According to r2SCAN+rVV10, a single Ta adatom at an A step (with a square microfacet) of Pd(111) (remark: this method missed its lab check on barriers; the adatom is metastable, as it's lower once it enters or rearranges the surface; the slab's magnetism may be an artefact) has a step-edge diffusion barrier (hopping along the step's foot) of 0.866 eV, a saddle-point energy for hopping down the step relative to the terrace-diffusion saddle point of 1.685 eV and a ΔEES for the exchange mechanism, ETS(descent) − ETS(terrace) of 0.205 eV.